formula & case & functional & remark & result \\
\hline
clean (0001) surface of ruthenium & reaction [C5H14NSi]* + NiCp2 → C5H5* + [C5H14NSi]Ni(C5H5)* (NiCp2 = bis(cyclopentadienyl)nickel) at a full inhibitor layer of (dimethylamino)trimethylsilane (bound by SiMe3(NMe2) → SiC5H14N* + ½ H2; 1.9 per nm²), 1.57 nm² slab cell, gas phase at 10 Pa & transition-state theory on optB88-vdW//r2SCAN+rVV10 & not checked against measurements; from a constrained structure, not a true saddle; with estimated vibrations & log10 of the forward rate constant from the adsorbed state (s⁻¹) at 250 °C -18.5 \\
a-SiO$_{2}$ with an OH site density of 4.1 sites/nm² & reaction O-[C5H10F3Si]* + HfCl4 → O-HfCl3* + [C5H10F3Si]Cl at a full inhibitor layer of (dimethylamino)dimethyl(3,3,3-trifluoropropyl)silane (bound by SiMe2(C2H4CF3)(NMe2) + H* → SiC5H10F3* + C2H7N; 2.1 per nm²), less one molecule per cell,, 1.45 nm² slab cell, gas phase at 10 Pa & transition-state theory on HSE06-D3(BJ)//r2SCAN+rVV10 & not checked against measurements; one patch of a glass that a learned potential made; the slab has a lower form; with estimated vibrations & log10 of the forward rate constant from the adsorbed state (s⁻¹) at 250 °C 0.5 \\
clean (110) surface of tungsten & reaction Zr(NMe2)4 → Zr(NMe2)3* + NMe2* (Zr(NMe2)4 = tetrakis(dimethylamido)zirconium) at a full inhibitor layer of aniline (bound by aniline → C6H6N* + ½ H2; 2.7 per nm²), 1.48 nm² slab cell, gas phase at 10 Pa & transition-state theory on optB88-vdW//r2SCAN+rVV10 & not checked against measurements; an unconfirmed saddle; with estimated vibrations & log10 of the forward rate constant from the adsorbed state (s⁻¹) at 250 °C -11.7 \\
amorphous MoO3 with 4.1 OH per nm² (a model of molybdenum's native oxide) & reaction Mo(MeCp)(CO)2(NO) → Mo(CO)2(NO)* + MeCp* (Mo(MeCp)(CO)2(NO) = dicarbonyl(methylcyclopentadienyl)(nitrosyl)molybdenum), 1.46 nm² cell, gas at 10 Pa & transition-state theory on HSE06-D3(BJ)//r2SCAN+rVV10 & r2SCAN+rVV10 missed its lab check on sticking probabilities; a lower path may exist; a structure isn't fully relaxed; one patch of a glass that a learned potential made; the saddle may be that of another motion; with estimated vibrations & log10 of the forward rate constant from the adsorbed state (s⁻¹) at 250 °C -10.7 \\
amorphous WO$_{3}$ with 4.1 OH/nm² (model of the native oxide on W) & reaction O-[C6H11]* + MoO2Cl2 → O-MoOCl2(O[C6H11])* at a full inhibitor layer of 3-hexyne (bound by hexyne + H* → C6H11*; 2.7 per nm²), 1.46 nm² slab cell, gas phase at 10 Pa & transition-state theory on rev-vdW-DF2//r2SCAN+rVV10 & not checked against measurements; a surface atom is drawn up, over an unknown barrier; from a constrained structure, not a true saddle; its electronic state is in doubt; one patch of a glass that a learned potential made; with estimated vibrations & log10 of the forward rate constant from the adsorbed state (s⁻¹) at 400 °C -8.6 \\
wurtzite CoO(0001) with 5.7 bridging OH per nm² (a model of cobalt's native oxide) & reaction Mo(PhEt)2 → C16H19Mo* + H* (by C-H scission; Mo(PhEt)2 = bis(ethylbenzene)molybdenum), 1.40 nm² cell, gas at 10 Pa & transition-state theory on HSE06-D3(BJ)//r2SCAN+rVV10 & r2SCAN+rVV10 missed its lab check on sticking probabilities; a lower path may exist; a spin crossing wasn't calculated; a structure isn't fully relaxed; with estimated vibrations & log10 of the forward rate constant from the adsorbed state (s⁻¹) at 250 °C -9.1 \\
a-HfO$_{2}$ with an OH site density of 6.7 sites/nm² & reaction [C6H6N]* + GaMe3 → Me* + [C6H6N]GaMe2 (GaMe3 = trimethylgallium) at a full inhibitor layer of aniline (bound by aniline + OH* → C6H6N* + H2O; 4.2 per nm²), 1.19 nm² slab cell, gas phase at 10 Pa & transition-state theory on HSE06-D3(BJ)//r2SCAN+rVV10 & not checked against measurements; from a constrained structure, not a true saddle; one patch of a glass that a learned potential made; with estimated vibrations & log10 of the forward rate constant from the adsorbed state (s⁻¹) at 250 °C -8.8 \\
silicon (100) surface, 2×1 dimer reconstruction, with one hydrogen atom on each dimer atom & reaction Si-H* + SnCl4 → Si-SnCl3* + HCl, 1.18 nm² slab cell, gas phase at 10 Pa & transition-state theory on rev-vdW-DF2//r2SCAN+rVV10 & this method missed its lab check on sticking probabilities; an approximate top, which may be no true saddle & log10 of the forward rate constant from the adsorbed state (s⁻¹) at 250 °C 2.9 \\
bare C54 TiSi$_{2}$(001) surface & reaction HfCp(OMe)3 → Hf(OMe)3* + C5H5* (HfCp(OMe)3 = (cyclopentadienyl)trimethoxohafnium), 1.57 nm² slab cell, gas phase at 10 Pa & transition-state theory on optB88-vdW//r2SCAN+rVV10 & r2SCAN+rVV10 missed its lab check on sticking probabilities; a higher saddle may lie on the way; the saddle may be that of another motion; the slab has a lower form; with estimated vibrations & log10 of the forward rate constant from the adsorbed state (s⁻¹) at 250 °C 9.5 \\
clean (111) surface of copper & reaction [C8H20NSi]* + HfCl4 → Cl* + [C8H20NSi]HfCl3* at a full inhibitor layer of butyl(dimethylamino)dimethylsilane (bound by SiMe2(nBu)(NMe2) → SiC8H20N* + ½ H2; 1.3 per nm²), 1.48 nm² slab cell, gas phase at 10 Pa & transition-state theory on optB88-vdW//r2SCAN+rVV10 & not checked against measurements; with estimated vibrations & log10 of the forward rate constant from the adsorbed state (s⁻¹) at 250 °C 1.6 \\
bare TiN(100) surface & reaction Ru(EtCp)(NC4H4) → Ru(EtCp)* + NC4H4* (Ru(EtCp)(NC4H4) = (ethylcyclopentadienyl)(pyrrolyl)ruthenium) at a full inhibitor layer of acetic acid (bound by AcOH → C2H3O2* + ½ H2; 5.6 per nm²), 1.78 nm² slab cell, gas phase at 10 Pa & transition-state theory on rev-vdW-DF2//r2SCAN+rVV10 & not checked against measurements; a surface atom is drawn up, over an unknown barrier; from a constrained structure, not a true saddle; its electronic state is in doubt; the inhibitors move aside, over an unknown barrier; with estimated vibrations & log10 of the forward rate constant from the adsorbed state (s⁻¹) at 250 °C -45.7 \\
amorphous Al2O3 with 7.2 F per nm² & reaction HfCl4 → HfCl3* + Cl* at a full inhibitor layer of aniline (bound by aniline → aniline*; 0.9 per nm²), 1.11 nm² cell, gas at 10 Pa & transition-state theory on ωB97M-V//r2SCAN+rVV10 & not checked against measurements; one patch of a glass that a learned potential made; the slab has a lower form; with estimated vibrations & log10 of the forward rate constant from the adsorbed state (s⁻¹) at 250 °C 10.9 \\
Mo(110) + (2×1)-O(3-fold hollow) at θ = 1/2 & reaction [C4H9S]* + Ru(EtCp)2 → EtCp* + [C4H9S]Ru(EtCp) (Ru(EtCp)2 = bis(ethylcyclopentadienyl)ruthenium) at a full inhibitor layer of butanethiol (bound by BuSH → C4H9S* + ½ H2; 5.0 per nm²), less one molecule per cell,, 1.82 nm² slab cell, gas phase at 10 Pa & transition-state theory on rev-vdW-DF2//r2SCAN+rVV10 & not checked against measurements; a higher saddle may lie on the way; from a constrained structure, not a true saddle; the reference layer relaxed to a lower form; with estimated vibrations & log10 of the forward rate constant from the adsorbed state (s⁻¹) at 250 °C -20.7 \\
bare Co(0001) & reaction CoCp2 → Co(C5H5)* + C5H5* (CoCp2 = bis(cyclopentadienyl)cobalt) at a full inhibitor layer of butanethiol (bound by BuSH → C4H9S* + ½ H2; 6.1 per nm²), 1.47 nm² cell, gas at 10 Pa & transition-state theory on rev-vdW-DF2//r2SCAN+rVV10 & not checked against measurements; a surface atom is drawn up, over an unknown barrier; from a constrained structure, not a true saddle; its electronic state is in doubt; with estimated vibrations & log10 of the forward rate constant from the adsorbed state (s⁻¹) at 250 °C -35.9 \\
hydroxylated monoclinic ZrO2(-111), with 4.5 bridging OH per nm² & reaction O-H* + MoO2Cl2 → O-MoO2Cl* + HCl at a full inhibitor layer of (dimethylamino)trimethylsilane (bound by SiMe3(NMe2) + H* → SiC3H9* + C2H7N; 3.0 per nm²), 1.33 nm² cell, gas at 10 Pa & transition-state theory on optB88-vdW//r2SCAN+rVV10 & not checked against measurements; from a constrained structure, not a true saddle; the top may be a constrained point on the way into the layer; with estimated vibrations & log10 of the forward rate constant from the adsorbed state (s⁻¹) at 400 °C 2.0 \\
amorphous Si3N4 with 4.3 NH2 and 4.3 NH per nm², carrying the product of RuCpEt(CO)2 → RuC9H10O2* (with new covalent bonds) & reaction Ru(C5H5)Et(CO)2* + H2 → RuH(C5H5)(CO)2* + C2H6, 1.16 nm² slab cell, gas phase at 10 Pa & transition-state theory on HSE06-D3(BJ)//r2SCAN+rVV10 & not checked against measurements; a higher saddle may lie on the way; an approximate top, which may be no true saddle; its edge-sharing tetrahedra may be unusually reactive; one patch of a glass that a learned potential made; the adsorbed and transition states count from slightly different forms of the surface; the reference surface relaxed to a lower form; the slab has a lower form; with estimated vibrations & log10 of the forward rate constant from the adsorbed state (s⁻¹) at 250 °C -7.5 \\
pristine NiSi(010) in the Pnma setting, where b is the smallest lattice parameter & reaction [C6H5N]H* + Ru(EtCp)2 → [C6H5N]Ru(EtCp)* + EtCpH (Ru(EtCp)2 = bis(ethylcyclopentadienyl)ruthenium) at a full inhibitor layer of aniline (bound by aniline → C6H6N* + H*; 2.7 per nm²), 1.13 nm² slab cell, gas phase at 10 Pa & transition-state theory on optB88-vdW//r2SCAN+rVV10 & not checked against measurements; from a constrained structure, not a true saddle; other bonds change too; the slab has a lower form; with estimated vibrations & log10 of the forward rate constant from the adsorbed state (s⁻¹) at 250 °C -20.3 \\